Q: What does rev-vdW-DF2 give for SiHCl3 adsorbed on Si-terminated CoSi2(111) with 4.0 Cp groups per nm² adsorbed beforehand (lateral cell area: 1.49 nm²) (remark: the layer has a lower arrangement that the search missed)?
A: The longest Cl-Si bond length in the adsorbate is 2.06 Å and the adsorbate Si–H bond length is 1.47 Å.